Y-doped, O-deficient tetragonal ZrO2 (P42/nmc) with Y on 6.25% of cation sites and compensating vacancies on 1.56% of O sites, in-plane lattice fixed to the polar phase's (111) plane at -1% biaxial strain, most stable orientation of this phase, one Zr30Y2O63 special quasirandom structure | r2SCAN+rVV10 | average Born effective charge of Y: 4.00 e | average Born effective charge of Zr: 5.43 e | average Born effective charge of O: -2.71 e
formation of neutral [Cu(HPO4)(H2O)4] plus H2O and H⁺ from the [Cu(H2PO4)(H2O)5]⁺ cation in water, ligand, in any protonation state: phosphate | PBE0-D3(BJ)/SMD//B3LYP-D4 with no outer waters and a literature proton hydration energy (remark: the same calculation in ωB97M-V/SMD missed its lab check; the method's mean absolute error on like measurements is 4.1 log units) | pK_a at 25 °C: 3.0
zinc-blende gallium antimonide, Ta(i) defect, chemical potentials referenced to the elemental phases | rev-vdW-DF2 with HSE06 band edges (remark: an unsure finite-size correction; a lower state may be missing; not checked against measurements) | formation energy (EF = Eg/2): 3.67 eV | most stable charge state with the Fermi level at midgap: 1 e
Si(100)-(2×1), with one H on each dimer atom, reaction Si-H* + Ru(PhEt)(Et-chd) → Si-Ru(Et-chd)(PhEt·H)* (Ru(PhEt)(Et-chd) = (1-ethyl-1,4-cyclohexadiene)(ethylbenzene)ruthenium), 1.18 nm² cell, gas at 10 Pa | transition-state theory on optB88-vdW//r2SCAN+rVV10 (remark: r2SCAN+rVV10 missed its lab check on sticking probabilities; a higher saddle may lie on the way; a lower path may exist; crowded by its periodic images; the path runs on past a lower product; the product can fall back, so it assumes a further step that takes 1 s; with estimated vibrations) | log10 of the site-normalized net reaction rate in s⁻¹ at 150 °C, with competing channels neglected: -17.7 | log10 of the site-normalized net reaction rate in s⁻¹ at 250 °C, with competing channels neglected: -17.6 | log10 of the site-normalized net reaction rate in s⁻¹ at 350 °C, with competing channels neglected: -17.5 | log10 of the site-normalized net reaction rate in s⁻¹ at 450 °C, with competing channels neglected: -17.4
In-Ga-Zn oxide (amorphous, 1:4:1 metal atomic ratio), O vacancy (charge +1; the missing O was bonded to 2 Ga and 1 Zn; nearest metals Zn at 1.8 Å, Ga at 1.8 Å, Ga at 2.3 Å, Zn at 3.5 Å and In at 3.6 Å) | LAK on r2SCAN geometries (remark: not checked against measurements; a learned potential made the glass; this form is never the stable one in HSE06) | standard deviation of the full EPR spectrum due to In, Ga and H hyperfine splittings: 73.1 mT | standard deviation of the complete electron paramagnetic resonance line shape from hyperfine coupling to all indium, gallium and hydrogen nuclei but the single largest contributor: 6.1 mT | participation ratio (PR) of the spin density as a fraction of a roughly 170-atom cell: 0.036
V_O defect in amorphous Ga-Zn oxide, Ga/Zn = 1/2, sample-averaged | DD-PBE0 (remark: a learned potential made the glass; not checked against measurements) | E_CBM − ε(+2/0), each charge state in its own ground-state site: 0.61 eV
hexagonal titanium phosphide (TiP) (P63/mmc), geometry optimized at the r²SCAN level | PBEsol + Boltzmann transport with a constant relaxation time (remark: the same calculation in r2SCAN missed its lab check on Hall coefficients for a constant mean free path; the mean Hall coefficient's sign depends on the scattering that is assumed) | ordinary RH at 295 K (H ∥ a, low-field limit, negative if electron-like): 1.92 ×10⁻¹⁰ m³/C | ordinary part of the weak-field Hall coefficient at 295 K for H//c (RH < 0 if electron-like): -2.71 ×10⁻¹⁰ m³/C | orientationally averaged weak-field ordinary Hall coefficient at 295 K: 0.375 ×10⁻¹⁰ m³/C
tetragonal indium (In) (I4/mmm), shear displacement of 1/2[11-1] across the (011) slip plane | LDA on r2SCAN geometries (remark: not checked against measurements) | unstable stacking fault energy γ_usf with in-plane relaxation also allowed: 82.8 mJ/m²